- Mg₄Ir₂GeSi (space group P6̄m2, hexagonal), (112̄0) slab, d_slab = 10.5 Å: r2SCAN+SOC work function 4.29 eV
- Nb₅Co (space group Cmmm, orthorhombic), (010) slab, d_slab = 13.3 Å: PBEsol work function 4.60 eV
- Mo₂PtC (space group P3̄m1, trigonal), (101̄0) slab, d_slab = 5.0 Å: r2SCAN work function 4.29 eV
- PtV₂Te₆, tellurium-site antimony (next to 1 Pt and 2 V) in a sheet, 1 of 18 replaced: PBEsol work function 4.81 eV